First-principles data

Q: What does DFT-HSE06 give for CdAlSbSe in R3m?
A: The calculated direct gap E<sub>g</sub>^dir is 1.24 eV and the calculated E<sub>g</sub> (with SOC) is 1.03 eV.

Task: estimate the the RPA on formation and cohesion (on r²SCAN's orbitals) result for wurtzite LiBr.
Answer: RPA cohesive energy 3.08 eV per atom and RPA formation energy -1.79 eV per atom
Experiment gives LiBr (NaCl type, Fm-3m) a cohesive energy of 3.23 eV per atom and a formation enthalpy of -83.9 kcal/mol (298 K).

Q: What does DFT-HSE06 give for biphosphammite (NH<sub>6</sub>PO<sub>4</sub>)?
A: The calculated direct gap E<sub>g</sub>^dir is 7.51 eV.
Experimentally, it has an optical gap of 6.8 eV (approximate one-photon absorption edge).

Task: estimate the r²SCAN+rVV10 result for NaNbO<sub>2</sub> in P6<sub>3</sub>/mmc.
Answer: shear modulus G 116 GPa and Young's modulus 282 GPa